DFT results

We ran r2SCAN on interstitial O near the interface of amorphous HfO2 on amorphous SiO2 (5.0 Å into the amorphous SiO2 from interface 1, bonded to 1 O + 1 Si at charge 0, bonded to 2 Si at charge -2) (remark: one site in one model; the same calculation in HSE06 missed its lab check) and found that its transition level above valence band of amorphous HfO2 (0/-2) is 2.64 eV.